harmonic transition-state theory on r²SCAN+rVV10//rev-vdW-DF2 gives CH3CH2I* → CH2CH2I* + H* on Mo(110) precovered with 8.9 Cl/nm² (surface cell area 1.12 nm²) (remark: the same calculation in rev-vdW-DF2 missed its lab check on clean surfaces' barriers; the layer rearranges into a higher form than its reference, and a lower one may exist; the barrier may be too high, as the path starts above the reactants' lowest state) a log10 of the backward rate constant in site⁻¹ s⁻¹ at 300 °C and unit coverages of 8.5. HSE06 on r²SCAN geometries gives a Ga atom (bonded to 5 O; 3.46 Å from the defect) at an O vacancy (charge +2; the missing O was bonded to 1 In, 1 Ga and 2 Zn; nearest metals Zn at 1.9 Å, Ga at 2.2 Å, In at 2.6 Å, Zn at 2.7 Å and Zn at 3.0 Å) in amorphous InGaZnO4 of low density (4.75 g/cm³) (remark: such values missed their lab check; a learned potential made the glass; includes a lasting rearrangement of the glass) a quadrupole interaction constant C_Q of the ⁷¹Ga nucleus of -21.1 MHz. r2SCAN meta-GGA gives the bound He–vacancy pair, with the vacancy on the Ru site, in tetragonal Ru2Al3 in I4/mmm, No. 139 (He adjacent to 9 Al and 5 Ru) (remark: not checked against measurements) an interstitial He–vacancy binding energy without zero-point correction (positive = attractive) of 2.75 eV and a vacancy trapping energy of interstitial helium with zero-point correction (positive when trapping is favorable) of 2.76 eV. r²SCAN+rVV10 gives K_Ca–V_O co-doped perovskite CaTiO3 (2 K_Ca and 1 V_O in 8 formula units) (lowest-energy configuration found, zero stress, space group Pm, pseudocubic axes with a ≤ b ≤ c) (remark: this method missed its lab check; the perovskite cell's tilts and polarity may come from its cation order; the cell is polar, so this may be a frozen ferroelectric's response) a wavenumber of the soft transverse optical phonon polarised along a of 55 cm⁻¹, a frequency of the soft mode polarized along b of 96 cm⁻¹, a soft-mode frequency (E ∥ c) of 73 cm⁻¹, a ratio of the soft-mode dielectric strength to the ionic permittivity along a of 0.91, a relative contribution of the soft mode to the lattice dielectric constant along b of 0.37 and a c-axis soft-mode contribution normalized to the c-axis ionic dielectric constant of 0.39. r2SCAN meta-GGA gives an In atom (with a share of the trapped electrons; neighbours O at 2.19, 2.27, 2.28 and 2.29 Å; nearest metal Zn at 2.55 Å; 2.57 Å from the defect) at interstitial H (charge -1; as a hydroxyl; nearest metals In at 2.6 Å, Zn at 2.7 Å, In at 2.7 Å, Zn at 2.9 Å and Zn at 2.9 Å) in a-InZnO (In:Zn = 1:3) (remark: not checked against measurements; a learned potential made the glass; it may ionize in a larger cell; metals trap two of the electrons, and in HSE06 such forms are almost never as stable as charge +1; includes a lasting rearrangement of the glass; without the cell's charged background, about 0.2 eV higher per unit of positive charge; with the core hole its sign may differ) an initial-state In 1s core-level binding energy shift relative to the In average in the defect-free film of 0.21 eV and an initial-state indium 1s core-electron binding energy minus that of the same atom without the defect of 0.06 eV. LAK on r²SCAN geometries predicts that a Ga atom (bonded to 5 O at 1.85 to 2.05 Å) in a-GaZnO (Ga:Zn = 5:1) (quenched sample no. 8, free of defects) (remark: such values missed their lab check; a learned potential made the glass) has a quadrupole interaction constant C_Q of the ⁷¹Ga nucleus of 4.7 MHz. rev-vdW-DF2 predicts that the reaction Al(CH3)2Cl* → Al(CH3)Cl* + CH3* on Al-terminated γ-TiAl(110) precovered with 8.8 Cl per nm² (1.37 nm² cell) (remark: the layer has a lower arrangement that the search missed; the barrier may be far too high, as the path may not begin at the reactant's lowest pose; the saddle has no imaginary mode on a rigid slab; the surface itself rearranges; counts from the reactant's rearranged layer; the top may be too high, as its layer is in a higher form than the reactant's; the search may have missed a lower arrangement of the layer; may include a further rebuilding of the surface; the layer is metastable; the saddle is mainly another motion than the bond's breaking) has a d(Al–C) at the transition state for the bond being cleaved of 2.34 Å, a net QTAIM charge on the adsorbate in the transition state of -0.90 e and a ZPE difference between transition state and initial state of 0.03 eV. HSE06-D3(BJ)//r²SCAN+rVV10 predicts that the reaction H(g) + F* → HF(g) (abstraction by a radical) at a surface Si atom on otherwise H-covered 3C-SiC(001)-2×1 (neighbouring Si site occupied by H, cell area 1.52 nm²) (remark: not checked against measurements) has an energy of the separated products relative to the separated reactants of 0.30 eV. transition-state theory with Eckart tunneling on r²SCAN-D4//ωB97X-D3(BJ) predicts that the gas-phase oxidative addition Rh(acac)(cod) + CH3OH → RhH(CH3O)(acac)(cod) (acac: acetylacetonate, cod: 1,5-cyclooctadiene) (remark: the same calculation in ωB97M-V missed its lab check on rates; may be far slower at low pressure) has a common logarithm of the high-pressure limiting rate coefficient in cm³ molecule⁻¹ s⁻¹ at 100 °C of -32.6, a common logarithm of the high-pressure limiting rate coefficient in cm³ molecule⁻¹ s⁻¹ at 200 °C of -28.9, a common logarithm of the high-pressure limiting rate coefficient in cm³ molecule⁻¹ s⁻¹ at 300 °C of -26.4 and a common logarithm of the high-pressure limiting rate coefficient in cm³ molecule⁻¹ s⁻¹ at 400 °C of -24.7. HSE06+D3(BJ)//r²SCAN+rVV10 predicts that Bi_4/MgO(100) (clean surface) (lowest-energy structure found, unreacted with the surface) (remark: the same calculation in r2SCAN+rVV10 missed its lab check) has an energy per atom to break the cluster up completely into isolated adatoms on the surface of 1.73 eV, a binding energy per atom relative to free atoms (positive = bound) of 2.42 eV and a ΔE of fission into supported clusters of size 2 and 2 of 2.82 eV. ωB97X-D3(BJ) gives the gas-phase oxidative addition of Si2H6 to Pt(CH3)2(CO)2 to form Pt(SiH3)2(CH3)2(CO)2 a change in entropy from reactants to products at 298 K and 1 bar of -174.4 J/(mol K) and a change in zero-point energy on reaction of 9.2 kJ mol⁻¹. GGA-PBEsol predicts that a 180° (11-20) domain wall in the R3c phase of LiNbO3 (the Y wall) (remark: not checked against measurements) has a domain wall formation energy (DWE) of 143.7 mJ/m², an Ea for one-step motion of the whole domain wall, per unit area of 34.2 mJ/m² and a change in polarization across the domain wall of 160.0 μC cm⁻². DD-RSH-CAM gives Au replacing Sb (Au(Sb)) in monoclinic BiSbTe3 in P2/m, No. 10 (ordered phase of the alloy) (remark: this charge state isn't settled) a shortest Au–Te bond length, q = -2 of 2.69 Å and an off-center distance of the Au dopant, charge state -2 of 1.30 Å. r2SCAN meta-GGA gives an O atom (bonded to 3 In and 1 Zn; to 3 In without the defect; 3.51 Å from the defect) at interstitial H (charge +1; as a hydroxyl; nearest metals Zn at 2.3 Å, In at 2.5 Å, In at 2.6 Å, In at 2.8 Å and In at 2.9 Å) in a-InZnO (In:Zn = 1:2) (remark: not checked against measurements; a learned potential made the glass; without the cell's charged background, about 0.2 eV higher per unit of positive charge; with the core hole its sign may differ) an initial-state O 1s core-level binding energy shift relative to the O average in the defect-free film of -0.04 eV and an initial-state oxygen 1s core-electron binding energy minus that of the same atom without the defect of 0.11 eV. rev-vdW-DF2 gives a single N-for-Zr substitution 1.1 Å under the terminating Si plane of ZrSi2(021) (in the c < a < b setting, N leaves the lattice site during relaxation) (remark: metastable, as a structure with a displaced host atom lies lower) a shortest N–Zr distance of 2.20 Å. LAK on r²SCAN geometries predicts that MgZnO2 (Pmc21) with Sn on 6.25% of the Mg sites (1.3×10²¹ cm⁻³) (ordered alloy, periodic array of neutral dopants, at the undoped r2SCAN lattice, no spin-orbit coupling) (remark: not checked against measurements) has a VBM shift upon doping, with host-core alignment of -0.011 eV, a Bloch spectral weight of the VB edge of 90 % and a Sn character at the top of the valence band of 0.1 %. transition-state theory on r²SCAN+rVV10 gives a single W adatom on monolayer h-BN under 1.5% of biaxial tension (remark: this method missed its lab check on barriers; the search for paths was incomplete; functionals disagree on its spin; the prefactor is assumed, and may be tenfold off; only a scale, as the barrier is under 3 kT) a single-path hopping rate in the most favorable direction at 25 °C of 3.7e+12 s⁻¹, a single-path hopping rate in the most favorable direction at 100 °C of 5.2e+12 s⁻¹, a single-path hopping rate in the most favorable direction at 250 °C of 8.2e+12 s⁻¹ and a single-path hopping rate in the most favorable direction at 400 °C of 1.1e+13 s⁻¹. HISS gives an As dangling bond (backed by one Al, one Ga and one In) with added NH2 near the interface of Al2O3 on As-terminated In0.5Ga0.5As(001) (1.1 Å inside the In0.5Ga0.5As from interface 1, where its top As-terminated (001) surface meets Al2O3) (remark: one site in one model; the site was built around H, so may be tight; a lower structure may be missing; the passivant also bonds to other atoms; not checked against measurements) an E_pass with N2 and H2 molecules, EF at midgap of In0.5Ga0.5As, negative means exothermic of -1.23 eV and a passivation energy E_pass (NH3 in, 1/2 H2 out, negative = exothermic) at midgap Fermi level of In0.5Ga0.5As of 0.00 eV. ωB97M-V/C-PCM//B3LYP-D4 with no outer waters and a literature proton hydration energy predicts that the aqueous equilibrium [Ce(C6H6O7)(H2O)6]⁺ ⇌ [Ce(C6H5O7)(H2O)6] + H⁺ (ligand, in any protonation state: citrate) (remark: the same calculation in ωB97M-V/SMD missed its lab check) has an acid ionization constant (pK_a) at 25 °C of 3.0. r2SCAN meta-GGA predicts that an O atom (bonded to 1 In, 2 Ga and 1 Zn; 2.58 Å from the defect) at an O vacancy (charge 0; the missing O was bonded to 1 Ga and 3 Zn; nearest metals Zn at 1.7 Å, Zn at 1.7 Å, Zn at 1.9 Å, Ga at 2.1 Å and Ga at 3.3 Å) in non-crystalline In–Ga–Zn oxide with [In]:[Ga]:[Zn] = 1:3:6 (remark: such values missed their lab check; a learned potential made the glass) has an oxygen-17 quadrupolar coupling C_Q of 4.70 MHz and a quadrupolar asymmetry parameter ηQ of 0.49. r2SCAN meta-GGA predicts that an O atom (bonded to 1 In, 1 Ga and 2 Zn; 2.64 Å from the defect) at an O vacancy with one H 3.6 Å away (charge -1; as H on metal; the missing O was bonded to 3 In; the metals nearest to the vacant site are Ga at 1.7 Å, In at 1.7 Å, In at 2.3 Å, In at 3.1 Å and In at 3.1 Å) in non-crystalline In–Ga–Zn oxide with [In]:[Ga]:[Zn] = 3:1:1 (remark: not checked against measurements; a learned potential made the glass; it may ionize in a larger cell; metals trap two of the electrons, and in HSE06 such forms are almost never as stable as charge +1; without the cell's charged background, about 0.2 eV higher per unit of positive charge; with the core hole its sign may differ) has an initial-state O 1s core-level binding energy shift relative to the O average in the defect-free film of 0.34 eV and an initial-state oxygen 1s core-electron binding energy minus that of the same atom without the defect of 0.20 eV. DD-r²SCAN gives Al replacing Sc (Al(Sc)) in cubic Sc2O3 (at the Sc site with 6 O neighbors (average distance 2.12 Å), spin moment 1 μB in the +1 charge state and 0 μB in the 0 charge state, with the +1 charge state in a metastable structure) a total mass-weighted distortion ΔQ (+1/0) of 2.17 amu^½ Å and a maximum ionic displacement between the +1 and 0 charge states of 0.21 Å. rev-vdW-DF2 gives an ordered monolayer of the carboxylic acid C13H10O2 (R-COOH → RCOO* + ½ H2, R = biphenyl-4-yl) on adsorbate-free Co(0001) surface (4.76 molecules/nm², 2 per cell) (remark: this kind of calculation missed its lab check) a monolayer thickness (top atom of the uncoated surface to top atom of the molecules, excluding H) of 11.2 Å. DD-r²SCAN gives Ge at a substitutional site adjacent to the F interstitial (Ge(Si)–F(i)) in Si (spin magnetic moments of 1 and 0 μB in charge states 0 and -1, respectively, metastable in charge state -1) (remark: one charge is never the lowest (negative U); it has rearranged away from the named sites; the pair isn't bound at some charges; one charge would lose its carrier to a band; such barriers missed their lab check, and real ones can be far lower) an electron capture barrier Eb (classical, CCD, initial charge state q = 0) of 0.05 eV, a Marcus electron-capture barrier, q = 0 of 0.05 eV and a Marcus-theory energy barrier to hole capture, initial charge -1 of 2.01 eV.